Computed values

Calculations on W₂V₂S₅Te₃ [Pm] with OFR2 yield a density of states within about 0.4 eV of the Fermi level of 0.536 states/eV per atom.